Calculated properties

Formula  System  Theory  Remark  Reaction energy of the ligand's uptake [eV]
m-ZrO2(-111) fluorinated to 18.0 F per nm²  reaction ZrH3* + F* + H2(g) → ZrH4* + HF(g) at a top Zr atom (originally bonded to 6 F; already out on the surface, 6.4 Å from its lattice site), rebuilt surface, 1.33 nm² simulation cell  HSE06-D3(BJ)//r2SCAN+rVV10  not checked against measurements; includes a rearrangement of the surface; the surface has many rebuilt forms, and lower ones may exist; the surface is metastable, as it has a lower form  1.91
β-ZrF4(100) with one added ZrF4 unit  reaction Zr(OCH3)3* + F* + CH3OH(g) → Zr(OCH3)4* + HF(g) at the added Zr atom (originally bonded to 6 F), 1.54 nm² cell  r2SCAN+rVV10  not checked against measurements  0.29